* TiSTe (P-3m1): DFT (LDA) density of states within about 0.2 eV of the Fermi level 0.560 states/eV per atom
* MnRuNiAl (F-43m), +2.25% uniaxial strain along [001]: r²SCAN+SOC density of states within about 0.2 eV of the Fermi level 0.420 states/eV per atom, largest spin moment on one atom 3.496 μB, largest orbital moment on one atom, in size 0.028 μB
* LaPtCuGa (No. 160): DFT-PBEsol density of states within about 0.2 eV of the Fermi level 0.577 states/eV per atom, mean Fermi velocity 5.038 10⁵ m/s, shear modulus (Hill average) 29.09 GPa, Young's modulus (Hill average) 78.78 GPa, elastic constant C11 153.2 GPa, elastic constant C12 72.85 GPa
* Pd4Zn2AgSn (P4/mmm), on the lattice of Pd4Zn2InSn: DFT-r2SCAN density of states within about 0.2 eV of the Fermi level 0.382 states/eV per atom
* VP<sub>4</sub> (No. 15): r²SCAN+rVV10 density of states within about 0.2 eV of the Fermi level 0.451 states/eV per atom
* CuAu<sub>2</sub>AgIn (No. 156): DFT-r2SCAN density of states within about 0.2 eV of the Fermi level 0.276 states/eV per atom
* SrBi2S6 (P-31m), +2% uniaxial strain along [1-100]: optB86b-vdW density of states within about 0.2 eV of the Fermi level 0.369 states/eV per atom
* Si3C (Imm2), -4.5% biaxial strain in the (001) plane, other dimensions held: WC density of states within about 0.2 eV of the Fermi level 0.202 states/eV per atom
* MgAuZn<sub>2</sub>Se<sub>4</sub> (No. 121), +2.4% biaxial strain in the (001) plane: BLYP density of states within about 0.2 eV of the Fermi level 0.824 states/eV per atom, energy relative to the unstrained cell 4.343 meV/atom, mean in-plane stress, positive in tension 0.851 GPa
* Y<sub>2</sub>AuCu<sub>3</sub> (No. 99): mBEEF density of states within about 0.2 eV of the Fermi level 0.368 states/eV per atom
* Ge5C (P3m1): DFT-HSE06 density of states within about 0.2 eV of the Fermi level 0.070 states/eV per atom
* ordered V<sub>3</sub>Ge<sub>0.5</sub>Si<sub>0.5</sub> (No. 200): DFT-PBEsol density of states within about 0.2 eV of the Fermi level 1.428 states/eV per atom